First-principles data

formula, symmetry, system, expt., theory, result
half-Heusler LiMgBi, "F-43m, #216", -, -, r2SCAN, D_calc 5.13 g cm⁻³; formation energy ΔEcp relative to the most competing phases -80 meV/atom; atomization energy per atom 2.40 eV atom⁻¹
SrPt3Ge, "P4/nmm, #129", -, -, r2SCAN, D_calc 12.82 g cm⁻³; formation energy ΔEcp relative to the most competing phases 42 meV/atom; atomization energy per atom 5.33 eV atom⁻¹; D(EF) 0.27 per eV per atom
pyrophanite (MnTiO3), -, -, density 4.54 g/cm³ (298 K), r2SCANh, calculated min. direct gap 3.15 eV; D_calc 4.66 g cm⁻³; formation energy ΔEcp relative to the most competing phases -33 meV/atom
Mn3Fe, "P1, #1", (1 0 1) surface, -, r2SCAN, specific surface energy 1.86 J/m^2
AgMgGaTe3, "C2221, #20", -, -, "the study of doping limits (r2SCAN, against HSE06's band edges)", p-type doping limit above the VBM 0.25 eV; n-type Fermi-level limit below EC 0.55 eV
DyRe2, P63/mmc, (0001) surface, -, RPBE, RPBE ΔE_ads(*C) 1.30 eV
Hf2Zr2N3, "C2/m, #12", (3 1 -1) surface, -, r2SCAN+rVV10, workfunction 2.95 eV
Co2SbO6, "P-31m, #162", -, -, r2SCAN+rVV10, D_calc 6.64 g cm⁻³; formation energy ΔEcp relative to the most competing phases 23 meV/atom; atomization energy per atom 4.68 eV atom⁻¹; D(EF) 0.57 per eV per atom
PbGe2O6, "P-31m, #162", -, -, HSE06, calculated Eg 1.65 eV
Nd2NI3, "C2/m, #12", -, -, "the study of doping limits (r2SCAN+rVV10, against HSE06's band edges)", n-type Fermi-level limit below EC -1.00 eV; p-type doping limit above the VBM 1.17 eV
AgCuZnSiTe4, "Pc, #7", (0 1 0) surface, -, r2SCAN, IP 5.10 eV
Hf2NiAl3, P63/mmc, (10-10) surface, -, r2SCAN, specific surface energy 1.93 J/m^2